Simulation summary

| formula | symmetry | system | functional | result |
|---|---|---|---|---|
| BiMoTi2Zr4 | Amm2, orthorhombic | - | PBEsol | bulk elastic modulus 112 GPa |
| PbNbSn2O6 | P4mm, tetragonal | keeping the Sn2TiPbO6 lattice | TASK | density of states within about 0.2 eV of the Fermi energy 0.150 states/eV per atom |